| crystal | space group | system | theory | remark | substitution energy [eV] |
|---|---|---|---|---|---|
| La9ScSn2 | P4/mmm, no. 123 | Al on the Sn site (Al_Sn), 1 in 4 | DFT (PBEsol) | - | 1.3 |
| YRh4Ga6 | P-6m2 | Pd substituting for Rh (9-fold site), 1 in 12 | DFT (PBEsol) | - | 0.0 |
| In2GeGa2Te5 | Cm, no. 8 | Pb on the Ga site (Pb_Ga) (site 2 of 2), 1 in 6 | DFT-LDA | doubtful: it includes the strain energy of another functional's geometry | 0.0 |
| TiTaIr2 | P4/mmm | Mo substituting for Ta, 1 in 8 | vdW-DF-C09 | doubtful: it includes the strain energy of another functional's geometry | 0.7 |
| TiTa2 | I4/mmm | Hf substituting for Ta, 1 in 18 | BLYP | doubtful: it includes the strain energy of another functional's geometry | 0.1 |
| SrGeOSe2 | P212121, no. 19 | La on the Sr site (La_Sr), 1 in 8 | r²SCAN+D3(BJ) | doubtful: it includes the strain energy of another functional's geometry | 0.5 |
| Nb5Mo | P4/mmm, no. 123 | Ti on the Nb site (Ti_Nb) (site 1 of 3), 1 in 20 | DFT (r2SCAN) | - | 0.2 |
| Ba2Zn4In3Sn | P-4m2, no. 115 | Au on the Zn site (Au_Zn) (site 2 of 3), 1 in 16 | hybrid DFT (HSE06) | - | -0.5 |
| HfTi2VO8 | Cm, no. 8 | N on the O site (N_O) (site 2 of 8), 1 in 32 | hybrid DFT (HSE06) | doubtful: it includes the strain energy of another functional's geometry | 5.3 |
| WMo3Se6Te2 | P-6m2, no. 187 | P on the Te site (P_Te), 1 in 6 | PET-OMat-S+D3(BJ) (machine-learned potential) | - | -0.1 |
| Nb9Mo7 | Pm-3m, no. 221 | Hf on the Nb site (Hf_Nb) (next to 7 Mo and 1 Nb), 1 in 18 | r²SCAN+SOC | doubtful: it includes the strain energy of another functional's geometry | 0.3 |
| LiNbO2 (lithium niobite) | P63/mmc, no. 194 | Ca on the Nb site (Ca_Nb), 1 in 8 | r²SCAN-L | doubtful: it includes the strain energy of another functional's geometry | 2.0 |
| WCo3Ni4 | I4/mmm, no. 139 | Mn on the Co site (Mn_Co) (next to 4 Co and 8 Ni), 1 in 12 | r²SCAN+rVV10 | doubtful: it includes the strain energy of another functional's geometry | -0.6 |
| Au5AgGa | P4/mmm | Al substituting for Ga, 1 in 4 | PET-OMAD-S (machine-learned potential) | - | -0.6 |
| Ta2CS2 (tantalum carbosulfide) | - | vanadium on the Ta site in a sheet, 1 in 14 | rev-vdW-DF2 | doubtful: it includes the strain energy of another functional's geometry | 0.6 |
| LaYGaAl | F-43m | Ge substituting for Al, 1 in 16 | hybrid DFT (HSE06) | - | -0.6 |
| In7GaAs6Sb2 | Pm, no. 6 | Pb on the In site (Pb_In) (site 6 of 7), 1 in 14 | DFT (r2SCAN) | - | 1.2 |
| K2NaInAs2 | C2/c, no. 15 | P on the As site (P_As), 1 in 8 | DFT (PBEsol) | - | 0.2 |
| YbAu4 | C2/m | In substituting for Au, 1 in 24 | MACE-MPA-0 (machine-learned potential) | - | 0.0 |
| ordered Cd0.25Zn0.75Se | Cm, no. 8 | Mg on the Zn site (Mg_Zn) (site 1 of 3), 1 in 12 | hybrid DFT (HSE06) | doubtful: it includes the strain energy of another functional's geometry | -1.1 |
| Mg2RuH4 | Cmcm | Sr substituting for Mg, 1 in 16 | DFT (r2SCAN) | - | 0.2 |
| NiCu6Zn | P4/mmm, no. 123 | Li on the Cu site (Li_Cu) (site 1 of 2), 1 in 24 | r²SCAN+rVV10+SOC | doubtful: it includes the strain energy of another functional's geometry | 0.0 |
| La2CoPt3Ge4 | C222 | Au substituting for Pt (4-fold site), 1 in 9 | DFT (PBEsol) | - | 0.9 |
| LiAlMo2O8 (lithium aluminum molybdate) | P-1, no. 2 | vanadium on the Mo site (site 1 of 2), 1 in 8 | hybrid DFT (HSE06) | - | 0.9 |